Crystal	Symmetry	Case	Theory	Result
trigonal Sr3Ti2RuO9	P-3m1	-	GGA-PBEsol	net spin moment 0.1 Bohr magnetons per atom
monoclinic SiSn	Cm	neutral vacant Sn site (Va_Sn) (site 5 of 5), 30-atom cell, Sn-rich growth conditions	GGA-PBEsol	formation energy 0.1 eV